DFT results

crystal, space group, system, method, mean nearest-neighbour (NN) distance of gallium for a coordination number of 14 [Å]
ordered Cr2FeAl0.5Ga0.5, Pmmn, 2/2 superlattice, r2SCAN, 2.618